We ran rev-vdW-DF2//r²SCAN+rVV10 on the removal of one surface atom as GeCl2(g) on Ge(100)-(2×1), with one H on each dimer atom, after adsorbing 4.7 HCl per nm² (1.28 nm² cell) (remark: not checked against measurements; a rebuilt layer, which a real surface needn't reach; an upper bound) and found that its removal energy at the easiest site found, with any ligands taken from the surface is 0.76 eV.
When a bilayer of ZrSSe (Se-Zr-S from the bottom) on HfSe2 in AbC BaC stacking (sites lettered from the bottom, anions in capitals, strained to a common lattice) is calculated with DFT (LDA) (remark: not checked against measurements), the relative energy ΔE (reference: AbC AcB stacking) is -0.04 meV per unit cell, the interlayer distance between facing atomic planes is 2.947 Å, the electrostatic potential offset between vacuum plateaus (top minus bottom) is -102.1 mV, the interlayer shear mode of rigid layers is 14.2 cm⁻¹ and the rigid-layer LBM frequency is 33.8 cm⁻¹.
When CoAl in Pm-3m (stretched along [100], otherwise unconstrained) is calculated with DFT-PBEsol, the true tensile stress at 15% strain is 15.3 GPa, the true tensile stress at 17.5% strain is 16.4 GPa, the true tensile stress at 20% strain is 17.6 GPa, the true tensile stress at 22.5% strain is 19.2 GPa and the true tensile stress at 25% strain is 21.1 GPa.
When the N_O defect in a-In-Zn-O (In/Zn = 1/2) is calculated with DD-PBE0 (remark: a learned potential made the glass; not checked against measurements, and a related check on crystals missed; a single hole may be bound too weakly), the σ[ε(+1/0)], site-to-site is 0.41 eV and the standard deviation of ε(+1/0) − E_VBM across sites is 0.42 eV.